Calculated properties

| compound | space group | theory | shear modulus G [GPa] | Young's modulus [GPa] |
|---|---|---|---|---|
| Al5CdBa5 | P-6m2 | DFT-r2SCAN | 16 | 41 |
| Ti2CaBaO6 | Pmm2 | DFT-r2SCAN | 67 | 168 |
| TiGeO4 | I41md | DFT-r2SCAN | 128 | 326 |
| MnMgB2O5 | P-1 | r²SCAN+U | 52 | 138 |
| LiSn4Se8 | F-43m | r²SCAN+rVV10 | 18 | 48 |
| inverse perovskite InLa3O | - | DFT-r2SCAN | 40 | 100 |
| ZnSc2 | Pnma | DFT-r2SCAN | 44 | 110 |
| BiCuBa | P63/mmc | DFT-PBEsol | 27 | 68 |